DFT results

Cu4MnTe4 (space group I-42m), (001) surface, 5.9 Å film / r2SCAN meta-GGA (remark: doubtful: it includes the strain energy of another functional's geometry) / E_surf 0.5 J/m²
LiSb3O8 (space group P21/c), Pd substituting for Li, 1 in 4 / AM05 (remark: doubtful: it includes the strain energy of another functional's geometry) / energy of substitution 4.9 eV
K-Cd-Sn compound K2CdSn (space group No. 63), Al at the Cd position, 1 of 8 replaced / r2SCAN meta-GGA (remark: doubtful) / total magnetization of the cell 0.011 μB / largest atomic spin magnetic moment 0.008 μB
tantalum carbosulfide, Nb at the Ta position in a sheet, 1 of 14 replaced / DFT (PBEsol) / electronic density of states near the Fermi level (within about 0.4 eV) 0.265 states/eV per atom